an ordered Zn0.5Hg0.5S0.5Se0.5(11-20) slab (#160) (8.1 Å thick film) was studied in PW91, where its calculated Eg^dir equals 1.266 eV. Within DFT-PBEsol, Ag substituting for Cu in CoPtCu (P3m1) (25% Ag) is found to have a density of states N(E) averaged over approximately EF ± 0.4 eV of 0.958 states/eV per atom, a spin polarization ratio near the Fermi energy of -63.70 %, a total spin magnetic moment of the cell of 7.597 μB and a highest spin magnetic moment among all atomic sites of 1.752 μB. Within DFT-PBE, a hexagonal BiNa3(0001) slab (#194) (14.4 Å thick film) (remark: doubtful: it includes the strain energy of another functional's geometry) is found to have a specific surface energy of 0.24 J/m2. Within DFT-PBE, a NiRu5(100) slab (#31) (8.1 Å thick film) is found to have a specific surface energy of 3.07 J/m2. Within HSE06@PBE, a SnPbO2(11-20) slab (#160) (3.8 Å thick film) is found to have a calculated Eg^dir of 3.033 eV. C_N (next to 2 Al and 4 Sc) in ordered Sc0.75Al0.25N (#65) (x_C = 25%) was studied in DFT-r2SCAN, where its calculated max. energy gap near EF equals 0.225 eV and its calculated energy gap between occupied and unoccupied states equals 0.000 eV. Within DFT-PBEsol, an ordered W0.5Mo0.5(010) slab (#65) (8.9 Å thick film) is found to have a nearest-neighbor distance averaged over all atoms of 2.662 Å, an extent of the slab's atomic coordinates along the surface normal of 6.535 Å and a shortest interatomic distance d_min of 2.659 Å. Within HSEsol, the (11-20) surface of AlGaMgO4 (R3m) (7.9 Å film) is found to have a calculated electronic band gap of 3.92 eV. a scheelite HfGeO4(001) slab (8.0 Å thick film) was studied in HSE06@PBE, where its VBM depth below vacuum equals 8.82 eV. Within SevenNet-l3i5 (machine-learned potential), a neutral S vacancy (site 3 of 4) in Cd3Zn2S4Se (Cm) (30-atom cell, from the pure elements) is found to have an E_form of 3.23 eV. ordered Hf0.5Zr0.5Si (#31) was studied in PW91 (remark: doubtful: it includes the strain energy of another functional's geometry), where its ΔHf equals -0.86 eV atom⁻¹. In the lab, ZrO2 (phase not stated) shows an electron affinity of 2.5 eV. Within DFT-PBEsol, a polar orthorhombic ZrO2(100) slab (7.9 Å thick film) is found to have a conduction band minimum below the vacuum level of 3.77 eV.